Calculated properties

Calculations on Lu substituting for Mg in MgCu2SiS4 (Pmn21) (1 in 4) with HSE (remark: doubtful: it includes the strain energy of another functional's geometry) yield a ΔE$_{sub}$ of 0.66 eV.